Simulation summary

r²SCAN+rVV10 run on m-HfO2 (-101) slab in vacuum (P21/c, 8 cation layers), H2O uptake: 5 per 35 Å² per face (remark: not checked against measurements; some molecules are loosely bound and turn easily; sensitive to the arrangement of H) finished: cation interlayer relaxation Δd_1,2 vs. bulk (counted from the higher-E_vac surface) = -4.0 %, cation interlayer relaxation Δd_2,3 vs. bulk (counted from the higher-E_vac surface) = 1.2 %, cation interlayer relaxation Δd_3,4 vs. bulk (counted from the higher-E_vac surface) = 0.1 %, cation interlayer relaxation Δd_4,5 vs. bulk (counted from the higher-E_vac surface) = -0.3 %, cation interlayer relaxation Δd_5,6 vs. bulk (counted from the higher-E_vac surface) = 0.2 %, cation interlayer relaxation Δd_6,7 vs. bulk (counted from the higher-E_vac surface) = 2.5 %
r²SCAN+rVV10 run on vacuum-separated Hf0.5Zr0.5O2 (100) slab containing 2 cation planes and constructed from the non-centrosymmetric orthorhombic structure (space group Pca2_1), polar axis: c, cation order: alternating Hf/Zr planes, in-plane lattice: relaxed, areas: as cut, adsorbates: none, face labels: by as-cut polarization (remark: this method missed its lab check; the film left that phase as it relaxed, and what it became depends on the search) finished: Δd_1,2/d_bulk (cation layers counted from the positive-polarization face) = -8.5 %
r²SCAN+rVV10 run on m-ZrO2 (111) slab in vacuum (P21/c, 5 cation layers), HCl uptake: 3 per 49 Å² per face (remark: not checked against measurements) finished: Δd_1,2/d_bulk (cation layers counted from the surface, average of both surfaces) = -0.1 %, Δd_2,3/d_bulk (cation layers counted from the surface, average of both surfaces) = -0.1 %